Calculated properties

scandium–strontium neutral-atom pair in isolation, lowest electronic state found by scalar-relativistic r²SCAN -> highest occupied molecular orbital (HOMO) energy at r = 0.6 Å -3.90 eV, highest occupied molecular orbital (HOMO) energy at r = 0.7 Å -3.88 eV, highest occupied molecular orbital (HOMO) energy at r = 0.8 Å -3.98 eV, highest occupied molecular orbital (HOMO) energy at r = 0.9 Å -4.42 eV, highest occupied molecular orbital (HOMO) energy at r = 1 Å -4.04 eV, highest occupied molecular orbital (HOMO) energy at r = 1.1 Å -4.21 eV